Calculated properties

| Formula | System | Functional | Remark | Result |
|---|---|---|---|---|
| reaction Ir(acac)* + O* → Ir(CH3C(O)CC(CH3)O)* + OH* on Ir(111) | acac: acetylacetonate | RPBE//rev-vdW-DF2 | this method puts whole depositions too far uphill | reaction energy (each species adsorbed separately) 0.28 eV |
| reaction Rh(Cp)* + H* → Rh* + CpH* on Si-terminated MnP-type RhSi(011) (axes b < a < c) | - | rev-vdW-DF2 | this method puts whole depositions too far uphill | reaction energy (each species adsorbed separately) 0.77 eV |
| the reaction CF3C(O)2CHC(CF3)O* → CHC(CF3)O* + CF3C(O)O* on Rh(211) | - | rev-vdW-DF2 | not checked against measurements | reaction energy (each species adsorbed separately) -1.03 eV |
| clean W(110) surface | reaction HfCp(NMe2)3 → C11H22HfN3* + H* (by C-H scission; HfCp(NMe2)3 = (cyclopentadienyl)tris(dimethylamido)hafnium), in-plane cell area 1.13 nm² | rev-vdW-DF2//r2SCAN+rVV10 | not checked against measurements | reaction energy (from the separated reactants to the adsorbed products) -3.69 eV |
| Si(100)-(2×1), with one Cl on each dimer atom | reaction Cl* + PH2(tBu) → PH(tBu)* + HCl (PH2(tBu) = (tert-butyl)phosphine), 1.18 nm² cell | ωB97M-V//r2SCAN+rVV10 | not checked against measurements | reaction energy (from the separated reactants to the adsorbed products) 0.27 eV; reaction energy (from the separated reactants to the separated products) 0.47 eV; desorption energy of the gaseous product 0.20 eV |
| LaAlO3 (amorphous) | reaction La-O + NH3 → La-NH2 + H-O of one molecule with one La-O bond, at one 2.37 Å bond picked for a low product, with the attacked La bonded to 6 O, and the leaving O to 4 La at angles of 96°, 115° and 138° to the bond | r2SCAN+rVV10 | this method missed its lab check on reaction energies; a learned potential made the glass; other bonds change too; the search is unsure in glasses with a metal; the attacked bond doesn't fully break | reaction energy (from the free gas and the empty glass, negative if favourable) -0.80 eV |
| the reaction MoO2(C2H5)Br* → MoO2(C2H4)Br* + H* on Mo(110) | - | rev-vdW-DF2 | this method puts whole depositions too far uphill | reaction energy (each species adsorbed separately) -0.63 eV |
| the reaction SiH3SiH2SiH2* → SiH2SiH2* + SiH3* on Si-terminated PtSi(011) (axes b < a < c) | - | optB88-vdW//rev-vdW-DF2 | not checked against measurements | reaction energy (each species adsorbed separately) -1.29 eV |